Calculated properties

We ran DFT-r2SCAN on YLuRu6C4 (space group P6/mmm) (+2.25% biaxial strain in the (0001) plane, other dimensions held) and found that its D(E) averaged from about 0.4 eV below to about 0.4 eV above EF is 0.417 states/eV per atom, its strain energy Es is 23.04 meV atom⁻¹ and its average in-plane normal stress (+ tensile, − compressive) is 12.73 GPa.

When Ge2Sb2Se5 (space group Cm) is calculated with DFT (LDA), the enthalpy of formation is -0.22 eV/atom.

When WVSi2 (space group #25) (+3.6% biaxial strain in the (010) plane) is calculated with r2SCAN+rVV10, the mean atomic volume is 14.3 Å³/atom.

When HfTiTaN3 (space group P3m1) is calculated with DFT-r2SCAN, the mean atomic volume is 10.6 Å³/atom.

We ran DFT-PBE on HfTiC2 (space group #166) (-2.25% biaxial strain in the (0001) plane) and found that its mean atomic volume is 11.0 Å³/atom.

When BP (space group F-43m) (on the lattice of BAs) is calculated with DFT-PBE, the average nearest-neighbor distance is 2.087 angstrom and the ⟨dNN⟩ (P site, 4-fold coordination) is 2.087 angstrom.

We ran optB88-vdW on Heusler LiAg2In (space group #225) and found that its enthalpy of formation is -0.22 eV/atom.

When Ti2NCl (space group #187) is calculated with DFT-PBE, the enthalpy of formation is -1.04 eV/atom.